Simulation summary

1. missing N atom near the interface of a SiO<sub>2</sub> film on GaN(1-100), 4.4 Å deep in GaN, measured from interface 2, 4-fold coordinated by Ga: TASK (remark: one site in one model; shallow levels aren't counted) stable defect charge at E<sub>F</sub> − E<sub>V</sub> = 0, with E<sub>V</sub> that of GaN 1 e, stable charge state for the Fermi level at the GaN conduction band minimum -1 e
2. N dangling bond (backed by three Ga) near the interface of Al<sub>2</sub>O<sub>3</sub> on GaN(0001), N-face GaN(000-1)/Al<sub>2</sub>O<sub>3</sub>, interface no. 2, 1.3 Å on the GaN side: HSE (remark: one site in one model; shallow levels aren't counted) stable defect charge at E<sub>F</sub> − E<sub>V</sub> = 0, with E<sub>V</sub> that of GaN 0.00 e, stable charge state for the Fermi level at the GaN conduction band minimum -1 e